At the r2SCAN+rVV10 level, a-(In2O3)0.681(MgO)0.319 (remark: a learned potential made the glass) shows a mean Born charge (In) of 3.21 e, a mean Born charge (Mg) of 2.08 e and a mean Born charge (O) of -2.13 e.
According to r2SCAN+rVV10, amorphous Ti84Si9Nb7 oxide (remark: a learned potential made the glass) has a mean Born charge (Nb) of 6.32 e, a mean Born charge (O) of -2.58 e, a mean Born charge (Si) of 4.28 e and a mean Born charge (Ti) of 5.26 e.
According to r2SCAN+rVV10, a-(SnO2)0.817(In2O3)0.142(Al2O3)0.041 (remark: a learned potential made the glass) has a mean Born charge (Al) of 2.98 e, a mean Born charge (In) of 3.36 e, a mean Born charge (O) of -2.07 e and a mean Born charge (Sn) of 4.07 e.
According to r2SCAN+rVV10, a-(SiO2)0.604(Ta2O5)0.183(HfO2)0.213 (remark: a learned potential made the glass) has a mean Born charge (Hf) of 4.65 e, a mean Born charge (O) of -1.98 e, a mean Born charge (Si) of 3.58 e and a mean Born charge (Ta) of 5.12 e.